First-principles data

scalar-relativistic r2SCAN predicts that a neutral Al atom interacting with a neutral Kr atom in vacuum (lowest-energy state found, ratio of the interatomic potential to the unscreened nuclear repulsion) (remark: not checked against measurements) has a screening function of the repulsive pair potential at 0.5 Å of 0.0726, a screening function of the repulsive pair potential at 0.6 Å of 0.0501, a screening function of the repulsive pair potential at 0.7 Å of 0.0346, a screening function of the repulsive pair potential at 0.8 Å of 0.0250, a screening function of the repulsive pair potential at 0.9 Å of 0.0188 and a screening function of the repulsive pair potential at 1 Å of 0.0145.

HSE06-D3(BJ)//r2SCAN+rVV10 gives the reaction Cl* + H* → HCl(g) (recombinative desorption) with one atom from each of two neighbouring top atoms that aren't dimerised (GeH-Cl and GeH-H) on otherwise H-covered Ge(001)-2×1 at ε∥ = −1.5% (slab model with a 2.48 nm² lateral cell) (remark: r2SCAN+rVV10 missed its lab check on barriers; a lower path may exist) a forward reaction barrier, E$_{a}$,fwd of 2.00 eV and a reverse barrier from the adsorbed products of 1.63 eV.

r2SCAN+rVV10 gives fluorinated α-Al$_{2}$O$_{3}$(0001) (15.3 bridging F/nm²) with adsorbed Si$_{2}$Cl$_{6}$ (undissociated, 0.73 molecules/nm²) (remark: not checked against measurements) a binding energy to the surface (negative if bound) of -0.41 eV.

scalar-relativistic r2SCAN gives a neutral P atom interacting with a neutral Rh atom in vacuum (lowest-energy state found, separate α and β spatial orbitals) a ⟨S²⟩ value at R = 1.8 Å of 0.00 and a ⟨S²⟩ value at R = 2 Å of 2.01.